trigonal Mn8Nb3W (space group No. 156), manganese-site iron (Fe_Mn) (site 2 of 4), 1 in every 24 substituted
functional: MACE-MPA-0 (machine-learned potential)
remark: doubtful: the cells may differ in a second way, such as a distortion that only some of them made, so their differences needn't come from the stated change
substitution energy E_sub: 0.1 eV

B2 MnNi, nickel-site tantalum (Ta_Ni), 1 in every 16 substituted
functional: r2SCAN+rVV10
remark: doubtful: it includes the strain energy of another functional's geometry
substitution energy E_sub: 1.1 eV

trigonal Sb2Se6Sn3 (space group No. 162), tin-site aluminum (Al_Sn) (site 2 of 2), 1 in every 9 substituted
functional: DFT-r2SCAN
substitution energy E_sub: -0.3 eV

ScRhPtSn (space group I-4m2), Co substituting for Rh, 1 in 8
functional: DFT-PBEsol
substitution energy E_sub: 1.1 eV

Cr2TiW2N5 (space group P3m1), B substituting for N (site 1 of 5), 1 in 20
functional: DFT-PBEsol
remark: doubtful
substitution energy E_sub: 0.0 eV

trigonal Co2In4La3 (space group No. 143), indium-site zinc (Zn_In) (next to 3 In and 6 La), 1 in every 12 substituted
functional: DFT-HSE06
remark: doubtful: it includes the strain energy of another functional's geometry
substitution energy E_sub: 0.2 eV

cubic FeSi (space group No. 221), iron-site hafnium (Hf_Fe), 1 in every 16 substituted
functional: optB88-vdW
remark: doubtful: it includes the strain energy of another functional's geometry
substitution energy E_sub: 3.2 eV

rhombohedral HfN2Sc2 (space group No. 166), scandium-site yttrium (Y_Sc), 1 in every 14 substituted
functional: SevenNet-0 (machine-learned potential)
substitution energy E_sub: 0.6 eV

monoclinic ordered YSc2.5Al0.5N4 (space group No. 12), nitrogen-site phosphorus (P_N) (next to 4 Sc and 2 Y), 1 in every 16 substituted
functional: r2SCAN+D3(BJ)
remark: doubtful: it includes the strain energy of another functional's geometry
substitution energy E_sub: 3.5 eV

rhombohedral Mn3Nb2Pt (space group No. 166), platinum-site gold (Au_Pt), 1 in every 4 substituted
functional: mBEEF
remark: doubtful: it includes the strain energy of another functional's geometry
substitution energy E_sub: 1.4 eV

tetragonal Cu2ScSi2 (space group No. 139), scandium-site zirconium (Zr_Sc), 1 in every 5 substituted
functional: DFT-PBEsol
substitution energy E_sub: 0.0 eV

orthorhombic BiCuSe2 (space group No. 62), selenium-site tellurium (Te_Se) (4-fold site), 1 in every 16 substituted
functional: DFT-r2SCAN
substitution energy E_sub: 0.4 eV